First-principles data

r2SCAN+rVV10 run on SiMe3(NMe2) adsorbed on bare RuO2(110), coverage 0.85 per nm², intact (remark: the slab's magnetism is unchecked; the slab's magnetism is probably much exaggerated; at best metastable, as a reacted form is lower in r2SCAN+rVV10) finished: net Bader charge on the adsorbate = 0.27 e, work function change on adsorption = -1.14 eV, magnitude of the adsorbate's Hirshfeld spin moment = 0.00 μB
rev-vdW-DF2 run on Ni(CH2CHCH2)Cp adsorbed on Al/Ni-terminated NiAl(110) precovered with 3.2 I per nm², 0.94 nm² cell finished: net Bader charge on the adsorbate = 0.01 e, work function change on adsorption = -0.45 eV, highest harmonic wavenumber of the adsorbate = 3143 cm-1
r2SCAN+rVV10 run on O3(ads) on clean Cu(111), coverage 1.14 per nm², intact (remark: at best metastable, as a reacted form is lower in r2SCAN+rVV10) finished: net Bader charge on the adsorbate = -1.16 e, work function change on adsorption = 0.45 eV
r2SCAN+rVV10 run on Ta(NMe2)5 adsorbed on bare Rh(111), coverage 1.01 per nm², intact (remark: at best metastable, as a reacted form is lower in r2SCAN+rVV10) finished: net Bader charge on the adsorbate = 0.09 e, work function change on adsorption = -1.93 eV
r2SCAN+rVV10 run on SiH2Cl2(ads) on clean Mo(110), coverage 0.89 per nm², intact (remark: at best metastable, as a reacted form is lower in r2SCAN+rVV10) finished: net Bader charge on the adsorbate = -0.89 e, work function change on adsorption = 0.19 eV
rev-vdW-DF2 run on MoH2(cyclo[CCHCHCHCH])Cp adsorbed on Si-terminated hexagonal MoSi2(10-11) finished: net Bader charge on the adsorbate = -0.93 e, work function change on adsorption (one adsorbate per 1.78 nm²) = -0.91 eV, highest harmonic wavenumber of the adsorbate = 3160 cm-1
r2SCAN+rVV10 run on AlEt3 adsorbed on a free monolayer of WSe2, coverage 0.66 per nm², intact finished: net Bader charge on the adsorbate = -0.03 e, vacuum level shift on adsorption = 0.12 eV
r2SCAN+rVV10 run on SiH4 on the fully Si–H terminated 4H-SiC(0001) surface, coverage 1.02 per nm², intact finished: net Bader charge on the adsorbate = 0.00 e, vacuum level shift on adsorption = 0.01 eV
r2SCAN+rVV10 run on acetic acid adsorbed on Si(100)-(2×1), with one H on each dimer atom, coverage 0.85 per nm², intact (remark: at best metastable, as a reacted form is lower in r2SCAN+rVV10) finished: net Bader charge on the adsorbate = -0.02 e, vacuum level shift on adsorption = -0.43 eV
rev-vdW-DF2 run on SiClCH3/CoSi(100) with mixed Co/Si termination finished: net Bader charge on the adsorbate = 0.08 e, work function change on adsorption (one adsorbate per 1.17 nm²) = -0.17 eV, highest harmonic wavenumber of the adsorbate = 3031 cm-1
rev-vdW-DF2 run on CH3C(CH)CH3 adsorbed on Ru(10-11) finished: net Bader charge on the adsorbate = -0.41 e, work function change on adsorption (one adsorbate per 0.93 nm²) = -0.71 eV, highest harmonic wavenumber of the adsorbate = 3020 cm-1
rev-vdW-DF2 run on adsorbed RuH2 on the Ru/Si-terminated (110) surface of CsCl-type RuSi finished: net Bader charge on the adsorbate = -0.99 e, work function change on adsorption (one adsorbate per 0.97 nm²) = -0.20 eV, highest harmonic wavenumber of the adsorbate = 1343 cm-1